Computed values

Y2CoGa8 (P4/mmm) (r2SCAN structure) was studied in HSE06 + Boltzmann transport with a constant relaxation time (remark: the same calculation in r2SCAN missed its lab check on Hall coefficients for a constant mean free path; so anisotropic that a polycrystal's value can lie far from the mean), where its 295 K ordinary Hall coeff. (low field, B along a, − for electrons, + for holes) equals -2.05 ×10⁻¹⁰ m³/C, its normal Hall coefficient at 295 K in a weak magnetic field parallel to c (negative for n-type conduction) equals -3.43 ×10⁻¹⁰ m³/C and its direction-averaged initial slope dρ_H/dB of the ordinary Hall resistivity at 295 K (negative if electron-like) equals -2.51 ×10⁻¹⁰ m³/C.

Within transition-state theory on r2SCAN-D4//PBE0-D3(BJ) with Lindemann falloff, the gas-phase reaction CH3NCHC(CH2)OH → CH3NCHCCH + H2O (remark: the same calculation in ωB97M-V missed its lab check on main-group rates) is found to have a common logarithm of the gas-phase rate coefficient in s⁻¹ at 300 °C, N2 pressure 100 Pa of -17.0.

Within PBEsol, random substitution of tantalum by silicon in TaSi2 (P6222) (defect-to-lattice-site ratio 3.2:100, corresponding to 10% of the tantalum positions) (remark: many defects may have changed form on relaxing) is found to have a root-mean-square displacement of atoms from their ideal lattice positions of 0.13 Å and a largest principal strain against the perfect crystal at equal volume (in any cell, uncertain by up to 2 points) of 0.4 %.

Within HSE06 ΔSCF on r2SCAN geometries, an O atom (neighbours Zn at 1.98 Å (which has 4 O), Zn at 2.00 Å (4 O), Zn at 2.06 Å (4 O), Zn at 2.09 Å (4 O)) in amorphous ternary oxide containing indium and zinc in a mole ratio of 1 to 3 (quenched sample no. 1, free of defects) (remark: not checked against measurements; a learned potential made the glass) is found to have a ΔBE(O 1s) relative to the O mean in the defect-free film of -0.09 eV.